Computed values

Mg/Zr co-doped zinc-blende AlN (25% Mg and 25% Zr, as fractions of cation sites), stress-free, one quasi-random Al24Mg12Zr12N48 cell by HSE06 on r²SCAN+rVV10 geometries (remark: not checked against measurements) => energy relative to the wurtzite phase 40.3 meV per formula unit
ZnO:Na,Y (8.33 and 8.33 cat%, respectively), layered hexagonal structure with the layers fixed flat, stress-free, one quasi-random Zn40Na4Y4O48 cell by HSE06 on r²SCAN+rVV10 geometries (remark: not checked against measurements) => energy relative to the wurtzite phase 81.0 meV per formula unit
Ga/Gd co-doped zinc-blende AlN (12.5% Ga and 12.5% Gd, as fractions of cation sites), stress-free, one quasi-random Al36Ga6Gd6N48 cell by DFT (LDA) (remark: not checked against measurements) => energy relative to the wurtzite phase 39.2 meV per formula unit
GaN:Be,Ge (8.33 and 8.33 cat%, respectively), layered hexagonal structure with the layers fixed flat, stress-free, one quasi-random Ga40Be4Ge4N48 cell by DFT (LDA) (remark: not checked against measurements) => energy relative to the wurtzite phase 448.2 meV per formula unit
gallium and lutetium co-doped AlN, rocksalt phase, at 4.17% and 4.17% of the cation sites, respectively, stress-free, one quasi-random Al44Ga2Lu2N48 cell by DFT (LDA) (remark: the same calculation in r2SCAN+rVV10 missed its lab check) => energy relative to the wurtzite phase 235.0 meV per formula unit
Al₀.₇₅Sc₀.₂₅N:Ca,Si (4.17 and 4.17 cat%, respectively), layered hexagonal structure with the layers fixed flat, stress-free, one quasi-random Al32Sc12Si2Ca2N48 cell by r²SCAN+rVV10 (remark: not checked against measurements) => energy relative to the wurtzite phase 133.2 meV per formula unit
lithium and yttrium co-doped ZnO, rocksalt phase, at 16.7% and 16.7% of the cation sites, respectively, stress-free, one quasi-random Zn32Li8Y8O48 cell by DFT-PBEsol (remark: the same calculation in r2SCAN+rVV10 missed its lab check) => energy relative to the wurtzite phase 46.9 meV per formula unit
La-substituted Zn₀.₆₇Mg₀.₃₃O in the rocksalt structure (cation-site occupancy: 12.5% La, 6.25% compensating vacancies), stress-free, one quasi-random Zn23Mg16La6O48 cell by DFT-PBEsol (remark: the same calculation in r2SCAN+rVV10 missed its lab check) => energy relative to the wurtzite phase 52.1 meV per formula unit